DFT results

Crystal; Symmetry; Case; Functional; Average outward displacement of the defect's nearest neighbors [angstrom]; Largest displacement of a host atom [angstrom]
BaMg2MnSe4; Cmcm; neutral Mg vacancy, 32-atom cell; r2SCAN; 0.170; 0.461
TiTaCu2Ge4; P4mm; neutral Ge vacancy (next to 4 Ge, 2 Ta and 2 Ti), 32-atom cell; r2SCAN; -0.038; 0.147